When CoAsP (space group P21) is calculated with DFT-r2SCAN, the P 3p orbital occupancy per atom is 3.5 and the occupied P 3p band centre relative to the VBM is -3.90 eV.
We ran DFT-r2SCAN on Bi₂ScGaO₆ (space group P2₁/c) and found that its Bi 6s orbital occupancy per atom is 1.8, its occupied Bi 6s band centre relative to the VBM is -8.36 eV, its Bi 6p orbital occupancy per atom is 1.3, its occupied Bi 6p band centre relative to the VBM is -3.90 eV, its Sc 3d orbital occupancy per atom is 1.2 and its occupied Sc 3d band centre relative to the VBM is -3.30 eV.
We ran DFT-r2SCAN on LuNiGa₂ (space group Cmcm) and found that its Ga 4s orbital occupancy per atom is 1.0, its EF-referenced center of mass of the occupied Ga 4s partial DOS is -6.82 eV, its Ga 4p orbital occupancy per atom is 2.3 and its EF-referenced center of mass of the occupied Ga 4p partial DOS is -3.18 eV.
When Ti2O(PO4)2 (space group C2/m) is calculated with DFT-r2SCAN, the Ti 3d orbital occupancy per atom is 1.9, the occupied Ti 3d band centre relative to the VBM is -3.64 eV, the P 3p orbital occupancy per atom is 1.0, the occupied P 3p band centre relative to the VBM is -5.22 eV, the O 2p orbital occupancy per atom is 4.9 and the occupied O 2p band centre relative to the VBM is -2.90 eV.
We ran DFT-r2SCAN on La₃MgIn (space group C2/m) and found that its In 5p orbital occupancy per atom is 2.2 and its EF-referenced center of mass of the occupied In 5p partial DOS is -1.70 eV.
We ran r²SCAN+U on Rb4La3PuO8 (space group R-3m) and found that its Rb 4p orbital occupancy per atom is 5.9, its occupied Rb 4p band centre relative to the VBM is -12.42 eV, its La 5d orbital occupancy per atom is 1.2, its occupied La 5d band centre relative to the VBM is -3.73 eV, its La 4f orbital occupancy per atom is 0.2 and its occupied La 4f band centre relative to the VBM is -2.93 eV.
We ran r²SCAN+rVV10 on Bi₂Te₃ (bismuth telluride) (space group Fmm2) and found that its Bi 6s orbital occupancy per atom is 2.0, its occupied Bi 6s band centre relative to the VBM is -10.87 eV, its Bi 6p orbital occupancy per atom is 2.6, its Te 5s orbital occupancy per atom is 1.9, its occupied Te 5s band centre relative to the VBM is -10.75 eV and its Te 5p orbital occupancy per atom is 4.3.
We ran r²SCAN+rVV10 on ScPaCl6 (space group C2/m) and found that its Cl 3p orbital occupancy per atom is 5.3 and its occupied Cl 3p band centre relative to the VBM is -5.32 eV.
We ran DFT-r2SCAN on Ag₃Al₄ (space group R-3m) and found that its Ag 4d orbital occupancy per atom is 9.8, its EF-referenced center of mass of the occupied Ag 4d partial DOS is -5.44 eV, its Al 3p orbital occupancy per atom is 2.2 and its EF-referenced center of mass of the occupied Al 3p partial DOS is -4.23 eV.
We ran DFT-r2SCAN on Hf₃Rh₄Cu (space group Pmmm) and found that its Hf 5d orbital occupancy per atom is 2.8, its EF-referenced center of mass of the occupied Hf 5d partial DOS is -3.44 eV, its Rh 4d orbital occupancy per atom is 8.3, its EF-referenced center of mass of the occupied Rh 4d partial DOS is -3.22 eV, its Cu 3d orbital occupancy per atom is 9.7 and its EF-referenced center of mass of the occupied Cu 3d partial DOS is -3.08 eV.
We ran DFT-r2SCAN on GdRuGa3 (space group Pm-3m) and found that its Ga 4s orbital occupancy per atom is 1.0, its EF-referenced center of mass of the occupied Ga 4s partial DOS is -6.53 eV, its Ga 4p orbital occupancy per atom is 2.0 and its EF-referenced center of mass of the occupied Ga 4p partial DOS is -3.13 eV.
We ran r²SCAN+rVV10 on KLaI₄ (space group P2/m) and found that its K 3p orbital occupancy per atom is 6.0, its occupied K 3p band centre relative to the VBM is -12.54 eV, its La 5d orbital occupancy per atom is 1.7, its La 4f orbital occupancy per atom is 0.2, its occupied La 4f band centre relative to the VBM is -0.84 eV and its I 5p orbital occupancy per atom is 5.4.
We ran DFT-r2SCAN on Y₂AgAl (space group P4/mmm) and found that its Y 4d orbital occupancy per atom is 2.1, its EF-referenced center of mass of the occupied Y 4d partial DOS is -1.95 eV, its Ag 4d orbital occupancy per atom is 9.7, its EF-referenced center of mass of the occupied Ag 4d partial DOS is -5.14 eV, its Al 3p orbital occupancy per atom is 2.5 and its EF-referenced center of mass of the occupied Al 3p partial DOS is -1.87 eV.
When Ti(SO₄)₂ (titanium(IV) sulfate) (space group R3) is calculated with DFT-r2SCAN, the Ti 3d orbital occupancy per atom is 2.0, the occupied Ti 3d band centre relative to the VBM is -4.20 eV, the S 3p orbital occupancy per atom is 1.2, the occupied S 3p band centre relative to the VBM is -6.15 eV, the O 2p orbital occupancy per atom is 4.8 and the occupied O 2p band centre relative to the VBM is -2.98 eV.
When Cs₃SrPu₂O₉ (space group Cm) is calculated with r²SCAN+U, the Cs 5p orbital occupancy per atom is 5.9, the occupied Cs 5p band centre relative to the VBM is -6.86 eV, the Pu 6d orbital occupancy per atom is 1.7, the occupied Pu 6d band centre relative to the VBM is -3.63 eV, the Pu 5f orbital occupancy per atom is 4.7 and the occupied Pu 5f band centre relative to the VBM is -2.34 eV.
We ran DFT-r2SCAN on Sc₂Co₅GaSi₂ (space group P4/mbm) and found that its Sc 3d orbital occupancy per atom is 1.9, its EF-referenced center of mass of the occupied Sc 3d partial DOS is -2.36 eV, its Co 3d orbital occupancy per atom is 7.9, its EF-referenced center of mass of the occupied Co 3d partial DOS is -2.23 eV, its Ga 4s orbital occupancy per atom is 1.2 and its EF-referenced center of mass of the occupied Ga 4s partial DOS is -7.17 eV.